Simulation summary

Compound & Space group & Case & Functional & Remark & Result & lab value \\
\hline
LaAlPAs & P3m1, No. 156 & constrained to the InAlPAs lattice & DFT (PBEsol) & doubtful & density of states within about 0.2 eV of the Fermi level 0.137 states/eV per atom & - \\
Sc3FeBC3 & Cm, No. 8 & - & DFT (PBE) & - & density of states within about 0.2 eV of the Fermi level 0.494 states/eV per atom; spin polarisation near the Fermi level -15.20 %; largest spin moment on one atom 1.116 μB & - \\
Mn3Co3Sn2 & P-4m2 & - & RPBE & - & density of states within about 0.2 eV of the Fermi level 1.050 states/eV per atom; spin polarisation near the Fermi level -58.44 %; largest spin moment on one atom 2.893 μB & - \\
C54 TiSi2 & Fddd, No. 70 & uniaxial ε_[100] = +1.5%, ε⊥ = 0 & r2SCAN meta-GGA & - & density of states within about 0.2 eV of the Fermi level 0.349 states/eV per atom & - \\
LaTiO2S & P4/mmm, No. 123 & - & r2SCAN meta-GGA & - & density of states within about 0.2 eV of the Fermi level 0.380 states/eV per atom & - \\
Fe2PdMn & P3m1, No. 156 & +2% biaxial strain parallel to (0001), zero out-of-plane strain & rVV10 & not the ground state; doubtful & density of states within about 0.2 eV of the Fermi level 1.320 states/eV per atom; mean Fermi velocity 2.341 10⁵ m/s; spin polarisation near the Fermi level -27.36 %; largest spin moment on one atom 2.589 μB; energy relative to the unstrained cell -3.908 meV/atom; mean in-plane stress, positive in tension 3.424 GPa & - \\
BaCaMn2O6 & P4/mmm, No. 123 & (001)-plane biaxial strain: +1% & DFT (PBE) & not the ground state; doubtful & density of states within about 0.2 eV of the Fermi level 0.288 states/eV per atom; spin polarisation near the Fermi level 92.87 % & - \\
Ti2NBr & Pmm2, No. 25 & (001)-plane biaxial strain: -0.75% & rev-vdW-DF2 & - & density of states within about 0.2 eV of the Fermi level 0.599 states/eV per atom; mean Fermi velocity 2.244 10⁵ m/s & - \\
WReO6 & P4/mmm, No. 123 & +1.5% biaxial strain parallel to (001), zero out-of-plane strain & DFT (PBE) & - & density of states within about 0.2 eV of the Fermi level 0.178 states/eV per atom; energy relative to the unstrained cell 11.68 meV/atom; mean in-plane stress, positive in tension 8.981 GPa & - \\
RuCoB2 & P21/m & - & DFT (PBEsol) & - & density of states within about 0.2 eV of the Fermi level 0.530 states/eV per atom & - \\
AgCu3In2 & Amm2, No. 38 & (001)-plane biaxial strain: +2.4% & DFT (PBEsol) & - & density of states within about 0.2 eV of the Fermi level 0.275 states/eV per atom; mean in-plane stress, positive in tension 2.560 GPa & - \\
HfZrTi2Si4 & Pmmm, No. 47 & - & DFT (PBEsol) & - & density of states within about 0.2 eV of the Fermi level 0.532 states/eV per atom & - \\
WReSe4 & P-6m2 & at 6 GPa & r2SCAN meta-GGA & - & density of states within about 0.2 eV of the Fermi level 0.533 states/eV per atom & - \\
Rh2CoPtAl4 & Cmmm, No. 65 & - & r2SCAN meta-GGA & - & density of states within about 0.2 eV of the Fermi level 0.267 states/eV per atom; spin polarisation near the Fermi level 40.77 %; largest spin moment on one atom 1.211 μB & - \\
L12 TaCo3 & Pm-3m, No. 221 & - & r2SCAN meta-GGA & - & density of states within about 0.2 eV of the Fermi level 0.706 states/eV per atom; mean Fermi velocity 3.024 10⁵ m/s & - \\
Nb3Ga2 & P4/mbm, No. 127 & - & DFT (PBE) & - & density of states within about 0.2 eV of the Fermi level 0.413 states/eV per atom & - \\
HfZr & P-6m2 & +2% biaxial strain in the (0001) plane & DFT (PBE) & - & density of states within about 0.2 eV of the Fermi level 0.893 states/eV per atom; mean Fermi velocity 3.262 10⁵ m/s; mean in-plane stress, positive in tension 3.394 GPa & - \\
Pd3Ni3GeSi2 & P-6, No. 174 & (0001)-plane biaxial strain: +0.8% & r2SCAN meta-GGA & - & density of states within about 0.2 eV of the Fermi level 0.230 states/eV per atom & - \\
CaCuO2 & P4/mmm, No. 123 & - & DFT (PBE) & - & density of states within about 0.2 eV of the Fermi level 0.178 states/eV per atom; mean Fermi velocity 6.603 10⁵ m/s & - \\
CaPd2As2 & I4/mmm, No. 139 & (001)-plane biaxial strain: -3% & r2SCAN meta-GGA & - & density of states within about 0.2 eV of the Fermi level 0.407 states/eV per atom; mean in-plane stress, positive in tension -3.782 GPa & - \\
PdCoNi6 & R-3m, No. 166 & under 20 GPa & r2SCAN meta-GGA & - & density of states within about 0.2 eV of the Fermi level 0.907 states/eV per atom; spin polarisation near the Fermi level -68.47 %; largest spin moment on one atom 2.045 μB & - \\
NaCuAs & P63/mmc, No. 194 & constrained to the NaAgAs lattice & r2SCAN meta-GGA & doubtful & density of states within about 0.2 eV of the Fermi level 0.457 states/eV per atom & - \\
CuCl2 & P4/mmm, No. 123 & - & r2SCAN+D3(BJ) & doubtful & density of states within about 0.2 eV of the Fermi level 0.471 states/eV per atom & - \\
HfTiSi4 & Amm2, No. 38 & +2% strain applied along the [100] axis & DFT (PBEsol) & - & density of states within about 0.2 eV of the Fermi level 0.241 states/eV per atom; energy relative to the unstrained cell 4.496 meV/atom; uniaxial stress, positive in tension 4.890 GPa & - \\
alpha-Hf & - & - & DFT (PBEsol) & - & density of states within about 0.2 eV of the Fermi level 0.821 states/eV per atom; shear modulus (Hill average) 55.61 GPa; Young's modulus (Hill average) 143.7 GPa; elastic constant C11 189.4 GPa; elastic constant C12 76.49 GPa; elastic constant C13 74.25 GPa & shear modulus = 55.8 GPa (polycrystal average from elastic constants), Young's modulus = 138 GPa (hcp, 294 K), C11 = 181.1 GPa (hexagonal, single crystal, 293 K), C12 = 74.7 GPa (hcp, single crystal, 73 K, contains 4.1 mass% Zr), C13 = 66.1 GPa (single crystal, 298 K) \\
Li2AgAl & Fm-3m, No. 225 & - & DFT-LDA & - & density of states within about 0.2 eV of the Fermi level 0.289 states/eV per atom; mean Fermi velocity 10.65 10⁵ m/s; shear modulus (Hill average) 25.60 GPa; Young's modulus (Hill average) 66.66 GPa; elastic constant C11 63.95 GPa; elastic constant C12 52.14 GPa & - \\
IrCo2Al6 & P4/mmm, No. 123 & under 4 GPa & DFT-LDA & - & density of states within about 0.2 eV of the Fermi level 0.385 states/eV per atom & - \\
W2MoN3 & P-6m2, No. 187 & - & DFT (PBE) & - & density of states within about 0.2 eV of the Fermi level 0.534 states/eV per atom & - \\
MoNi3Ge2Si2 & Pm, No. 6 & - & DFT (PBE) & - & density of states within about 0.2 eV of the Fermi level 0.482 states/eV per atom & - \\
CSi3 & P3m1, No. 156 & - & LAK & - & density of states within about 0.2 eV of the Fermi level 0.084 states/eV per atom & - \\
PdAuBi8 & C222, No. 21 & -1.5% strain applied along the [010] axis & DFT (PBE) & - & density of states within about 0.2 eV of the Fermi level 0.558 states/eV per atom & - \\
InBN2 & P-6m2, No. 187 & - & vdW-DF-cx & - & density of states within about 0.2 eV of the Fermi level 0.110 states/eV per atom & - \\